First-principles data

Task: estimate the MACE-MPA-0 (machine-learned potential) result for NbCu5 [Cmmm].
Answer: G_VRH 34.75 GPa, E_Hill 97.10 GPa, ν_VRH 0.397, longitudinal wave speed c_L in a polycrystal 4.847 km s⁻¹, S-wave velocity of the polycrystalline material 2.003 km s⁻¹ and Debye temperature (elastic) 286.1 K

Task: estimate the PET-OMAD-S (machine-learned potential) result for tin lead silicide (Sn6PbSi3) [R3m].
Answer: G_VRH 17.03 GPa, E_Hill 45.39 GPa, elastic stiffness coefficient c11 68.18 GPa, elastic stiffness coefficient c12 31.96 GPa, elastic stiffness coefficient c13 30.77 GPa and elastic stiffness coefficient c33 85.08 GPa

Task: estimate the SevenNet-l3i5 (machine-learned potential) result for Sr4PbTe4Se [Cm].
Answer: G_VRH 16.11 GPa, E_Hill 41.39 GPa, highest phonon frequency at q = 0 for the cell used in the calculation 117.3 cm-1, energy of mixing ΔE_mix (reference states: Sr4PbSe5 and Sr4PbTe5, both in space group I4/m) 9.677 meV atom⁻¹, ν_VRH 0.285 and longitudinal wave speed c_L in a polycrystal 3.206 km s⁻¹

Task: estimate the MACE-MPA-0+D3(BJ) (machine-learned potential) result for PtN2O2 [R-3m].
Answer: G_VRH 28.65 GPa, E_Hill 72.57 GPa, elastic stiffness coefficient c11 193.9 GPa, elastic stiffness coefficient c12 64.99 GPa, elastic stiffness coefficient c13 2.06 GPa and elastic stiffness coefficient c33 54.30 GPa

Q: What does PET-MAD-S 1.6 (machine-learned potential) give for intermetallic CaMg2Ag2 [I4/mmm]?
A: The G_VRH is 14.46 GPa, the E_Hill is 39.33 GPa, the elastic stiffness coefficient c11 is 51.23 GPa, the elastic stiffness coefficient c12 is 44.21 GPa, the elastic stiffness coefficient c13 is 39.25 GPa and the elastic stiffness coefficient c33 is 80.69 GPa.

Task: estimate the PBEsol result for In5P2As3 [I-4m2].
Answer: G_VRH 28.41 GPa, E_Hill 73.56 GPa, elastic stiffness coefficient c11 103.8 GPa, elastic stiffness coefficient c12 28.24 GPa, elastic stiffness coefficient c13 47.22 GPa and elastic stiffness coefficient c33 83.92 GPa

Task: estimate the PET-OMat-S+D3(BJ) (machine-learned potential) result for SrCd5Se6 [C2/m].
Answer: G_VRH 28.92 GPa, E_Hill 74.70 GPa, highest phonon frequency at q = 0 for the cell used in the calculation 183.5 cm-1, ν_VRH 0.291, longitudinal wave speed c_L in a polycrystal 3.886 km s⁻¹ and S-wave velocity of the polycrystalline material 2.108 km s⁻¹

Q: What does MACE-MPA-0 (machine-learned potential) give for Ti2V2CN [Imm2]?
A: The G_VRH is 97.73 GPa, the E_Hill is 251.5 GPa, the ν_VRH is 0.286, the longitudinal wave speed c_L in a polycrystal is 8.002 km s⁻¹, the S-wave velocity of the polycrystalline material is 4.377 km s⁻¹ and the Debye temperature (elastic) is 632.4 K.